## monoclinic hafnia, La–Li complex (La_Hf–Li_i), charge 0
r²SCAN results
Bader partial charge q on one oxygen atom lying 2.9 Å from the defect center: -1.34 e
Bader partial charge q on one oxygen atom lying 3.1 Å from the defect center: -1.35 e
mean QTAIM charge q(O) of 2 atoms 3.3 Å from the centre of the defect: -1.33 e
Bader partial charge q on one oxygen atom lying 3.5 Å from the defect center: -1.39 e
Bader partial charge q on one oxygen atom lying 3.6 Å from the defect center: -1.29 e
Bader partial charge q on one oxygen atom lying 3.8 Å from the defect center: -1.35 e